Calculated properties

According to PET-OMAD-S+D3(BJ) (machine-learned potential), Ag₂HgGeSe₃Te in Cm, no. 8 (under 3 GPa pressure) has a lowest zone-center optical phonon frequency (negative if imaginary) of 21.33 cm⁻¹. At the HISS level, Au3VTe4 in P-43m (on the lattice of Ag3VTe4) shows a lowest zone-center optical phonon frequency (negative if imaginary) of 36.21 cm⁻¹. According to r2SCAN, RbK₃S₂ in P4̄m2, no. 115 has a lowest zone-center optical phonon frequency (negative if imaginary) of 67.41 cm⁻¹, an isotropic average of the lattice thermal conductivity tensor at 300 K of 1.978 W/(m K), a phonon thermal conductivity κph in the plane normal to c at 300 K of 2.072 W/(m K), a c-axis lattice thermal conductivity at 300 K of 1.789 W/(m K) and a directionally averaged lattice thermal conductivity at 300 K without isotope scattering of 1.983 W/(m K). According to r²SCAN+D3(BJ), ZnPI in Cmcm, no. 63 has a lowest zone-center optical phonon frequency (negative if imaginary) of 37.40 cm⁻¹. According to PBEsol, V4GePN2 in P-6m2 has a lowest zone-center optical phonon frequency (negative if imaginary) of 119.6 cm⁻¹, a phonon resistivity ρph perpendicular to c at T = 300 K of 26.98 uOhm cm, a c-axis resistivity due to electron-phonon scattering at 300 K of 49.34 uOhm cm, a λ of 0.603 and a conduction-electron mean free path at 300 K of 3.285 nm. According to PBEsol, Ba₂MnZn₂Sb₂O₂ in I4/mmm, no. 139 has a lowest zone-center optical phonon frequency (negative if imaginary) of 46.87 cm⁻¹. At the PBEsol level, InAl2NP2 in I-4m2 shows a lowest zone-center optical phonon frequency (negative if imaginary) of 79.03 cm⁻¹. According to HSE06, barium pernitride (BaN₂) in C2/c, no. 15 (at the lattice parameters of RaN₂) has a lowest zone-center optical phonon frequency (negative if imaginary) of 55.77 cm⁻¹. At the SevenNet-l3i5 (machine-learned potential) level, gallium tantalate (GaTaO₄) in Cmmm, no. 65 shows a lowest zone-center optical phonon frequency (negative if imaginary) of 86.62 cm⁻¹. At the HISS+SOC level, In2S2Se in Cc shows a lowest zone-center optical phonon frequency (negative if imaginary) of 43.78 cm⁻¹. At the PET-OMat-S (machine-learned potential) level, BeCdGe2As4 in I-4 shows a lowest zone-center optical phonon frequency (negative if imaginary) of 65.01 cm⁻¹. According to r2SCAN, zinc gallium telluride (ZnGa₂Te₄) in P4̄2m, no. 111 has a lowest zone-center optical phonon frequency (negative if imaginary) of 57.97 cm⁻¹. At the vdW-DF2 level, MgHg₃S₂Te₂ in R3m, no. 160 shows a lowest zone-center optical phonon frequency (negative if imaginary) of 16.55 cm⁻¹. According to HSE06, TaRuGe in P-6m2 has a lowest zone-center optical phonon frequency (negative if imaginary) of 120.0 cm⁻¹. At the PBEsol level, tetragonal platinum(II) sulfide (-4.5% isotropic strain within the (100) plane) shows a lowest zone-center optical phonon frequency (negative if imaginary) of 105.5 cm⁻¹. According to r2SCAN, rubidium niobate (RbNbO₃) in P4mm, no. 99 (at the lattice parameters of KNbO₃) has a lowest zone-center optical phonon frequency (negative if imaginary) of -114.5 cm⁻¹, an average high-frequency dielectric constant of 5.258, a long-wavelength refractive index n∞ averaged over polarisation directions of 2.293 and a signed birefringence (nε − nω) of -0.216. At the PBEsol level, La₂CuAu in Amm2, no. 38 shows a lowest zone-center optical phonon frequency (negative if imaginary) of 66.86 cm⁻¹ and a conduction-electron mean free path at 300 K of 3.456 nm. According to rVV10, boron monosulfide (BS) in Fmm2, no. 42 (at the lattice parameters of BSe) has a lowest zone-center optical phonon frequency (negative if imaginary) of 180.8 cm⁻¹. According to HSE06, NbVW in Imma, no. 74 has a lowest zone-center optical phonon frequency (negative if imaginary) of 147.3 cm⁻¹. At the MACE-MPA-0 (machine-learned potential) level, silver(II) sulfate (AgSO₄) in P1̄, no. 2 shows a lowest zone-center optical phonon frequency (negative if imaginary) of 58.73 cm⁻¹. According to PBEsol, HfZr2Pt3Sn3 in Amm2 (on the lattice of HfZr2Pt3Zn3) has a lowest zone-center optical phonon frequency (negative if imaginary) of -66.32 cm⁻¹. At the HSE06 level, Ta₂NbRu in P4/mmm, no. 123 (-2.25% (100) biaxial strain, out-of-plane dimension fixed) shows a lowest zone-center optical phonon frequency (negative if imaginary) of 133.2 cm⁻¹. At the HISS level, YMn₂Ge₂ in I4/mmm, no. 139 shows a lowest zone-center optical phonon frequency (negative if imaginary) of 124.0 cm⁻¹. According to LDA, SrAuIn₂Ge in I4mm, no. 107 has a lowest zone-center optical phonon frequency (negative if imaginary) of 48.86 cm⁻¹.